silicon and tin co-doped ZrO2, antipolar orthorhombic phase (Pbca), at 6.25% and 6.25% of cation sites, respectively, fully relaxed Zr28Si2Sn2O64 supercell, one special quasi-random structure
functional: DFT (r2SCAN)
remark: not checked against measurements
shortest pseudocubic lattice parameter: 5.017 angstrom
intermediate axis length of the pseudocubic unit cell: 5.100 angstrom
long-axis lattice parameter of the pseudocubic cell: 5.229 angstrom

ZrO2 (Pca2₁), epitaxial constraint: polar phase (011), biaxial strain +2%, orientation chosen by lowest energy for this phase
functional: r2SCAN+rVV10
remark: not checked against measurements
shortest pseudocubic lattice parameter: 5.066 angstrom
intermediate axis length of the pseudocubic unit cell: 5.102 angstrom
long-axis lattice parameter of the pseudocubic cell: 5.376 angstrom

tetragonal ZrO2 (P42/nmc) with Al at 12.5% of cation sites, vacancies on 3.12% of O sites for charge compensation, and the dopants clustered on neighbouring sites, Zr28Al4O62 supercell, zero stress
functional: DFT (r2SCAN)
remark: not checked against measurements
shortest pseudocubic lattice parameter: 5.070 angstrom
intermediate axis length of the pseudocubic unit cell: 5.071 angstrom
long-axis lattice parameter of the pseudocubic cell: 5.210 angstrom

barium-doped Hf0.5Zr0.5O2 in the polar Pca2_1 phase, Ba on 3.12% of cation sites with compensating V_O on 1.56% of O sites, in-plane lattice fixed to the polar phase's (001) plane at -2% biaxial strain, most stable orientation of this phase, one Zr16Hf15BaO63 special quasirandom structure
functional: r2SCAN+rVV10
remark: not checked against measurements
shortest pseudocubic lattice parameter: 4.942 angstrom
intermediate axis length of the pseudocubic unit cell: 5.167 angstrom
long-axis lattice parameter of the pseudocubic cell: 5.289 angstrom

antipolar orthorhombic (Pbca) Hf0.5Zr0.5O2 with Ca on 3.12% of the cation sites and Ta on 6.25% of the cation sites, stress-free, one quasi-random Zr15Hf14Ta2CaO64 cell
functional: DFT-LDA
remark: not checked against measurements
shortest pseudocubic lattice parameter: 4.966 angstrom
intermediate axis length of the pseudocubic unit cell: 5.017 angstrom
long-axis lattice parameter of the pseudocubic cell: 5.193 angstrom

aluminum and vanadium co-doped ZrO2, antipolar orthorhombic phase (Pbca), at 3.12% and 3.12% of cation sites, respectively, fully relaxed Zr30AlVO64 supercell, one special quasi-random structure
functional: DFT (PBEsol)
remark: not checked against measurements
shortest pseudocubic lattice parameter: 5.004 angstrom
intermediate axis length of the pseudocubic unit cell: 5.055 angstrom
long-axis lattice parameter of the pseudocubic cell: 5.221 angstrom

Lu-doped antipolar orthorhombic Pbca Hf0.5Zr0.5O2 with 6.25% Lu on the cation sites and 1.56% charge-compensating O vacancies on the O sites, in-plane lattice fixed to the polar phase's (111) plane at +2% biaxial strain, most stable orientation of this phase, one Hf15Zr15Lu2O63 special quasirandom structure
functional: DFT (PBEsol)
remark: not checked against measurements
shortest pseudocubic lattice parameter: 5.068 angstrom
intermediate axis length of the pseudocubic unit cell: 5.123 angstrom
long-axis lattice parameter of the pseudocubic cell: 5.276 angstrom